Calculated properties

optPBE-vdW gives Zn-site Hg in rhombohedral Hf2Rh4ScZn (space group R-3m, rhombohedral) (1 in every 4 substituted) a density of states within about 0.4 eV of the Fermi energy of 0.583 states/eV per atom.

r2SCAN+SOC gives a neutral W-on-Mo antisite defect in rhombohedral Mo2W5 (space group R-3m, rhombohedral) (supercell of 28 atoms) a density of states within about 0.4 eV of the Fermi energy of 0.451 states/eV per atom.

HSE06 predicts that Ca-site Re in cubic CaO3Si perovskite (1 in every 7 substituted) has a total magnetization of the cell of 5 μ_B and a maximum local spin moment of 4.489 μ_B.

HSE06 predicts that RhPd2Cu5 (space group I4/mmm) (remark: doubtful: it includes the strain energy of another functional's geometry) has a formation energy from the elements of -0.1 eV atom⁻¹.

OFR2 predicts that the (100) surface of AgAlS2 (space group Pna21) (9.9 Å film) has an E_vac − E_CBM of 3.9 eV.

PBEsol gives a tetragonal Cl4Cs2F2Ge(100) slab (space group I4/mmm, tetragonal) (7.0 Å thick film) a surface energy γ of 0.1 J m-2.

PBEsol gives a tetragonal In2Ni4Sr(101) slab (space group I4/mcm, tetragonal) (8.3 Å thick film) a density of states within about 0.2 eV of the Fermi energy of 0.847 states/eV per atom.

HSE06 predicts that a tetragonal ScSe4Y4(110) slab (space group I4/m, tetragonal) (18.5 Å thick film) has a workfunction of 3.0 eV.

OFR2 predicts that hexagonal C2Sc4SeSn (space group P-6m2, hexagonal) has a density of states within about 0.4 eV of the Fermi energy of 0.236 states/eV per atom.

HSE06 gives a slab cut parallel to the (10-10) plane of Ga2InNi2 (thickness ≈ 11 Å, indices referred to the ordered cell, Pb substituted for the outermost Ga) a density of states within about 0.2 eV of the Fermi energy of 0.403 states/eV per atom.

r2SCAN+SOC predicts that Hf-site Zr in cubic AlCuHfIr (space group F-43m, cubic) (1 in every 8 substituted) has a substitutional energy of 0.1 eV.

HSE06 predicts that a tetragonal AgCaGeNi(100) slab (space group P4/nmm, tetragonal) (7.9 Å thick film) has a density of states within about 0.2 eV of the Fermi energy of 0.287 states/eV per atom.

optB88-vdW+U gives Co substituting for Pt (5-fold site) in GdPt2Si2 (space group P4/nmm) (25% Co) a density of states within about 0.4 eV of the Fermi energy of 0.516 states/eV per atom, a DOS spin polarization near EF of -0.57 %, a total magnetization of the cell of 14.37 μ_B and a maximum local spin moment of 6.902 μ_B.

HSE06 gives a monoclinic Si(110) slab (space group C2/m, monoclinic) (10.8 Å layer with hydrogen surface passivation) a computed minimum vertical band gap of 2.764 eV and a surface energy referenced to the bulk and molecular H2 of 0.058 J m-2. In the lab, bulk Si (Fd-3m) shows a smallest direct gap of 3.4 eV (298 K, at Γ).

r2SCAN gives Sr2Sc4S5O3 (space group Amm2) a crystallographic density Dx of 3.634 g cm⁻³, an average nearest-neighbor distance of 2.337 Å, an a of 12.06 Å, a b lattice parameter of 3.560 Å, a lattice parameter c of 11.98 Å and an average bond length from O to its 2 closest atoms of 2.119 Å.

PBEsol predicts that a tetragonal BaGe2PdSi(100) slab (space group I4mm, tetragonal) (4.5 Å thick film) has a surface energy γ of 0.9 J m-2.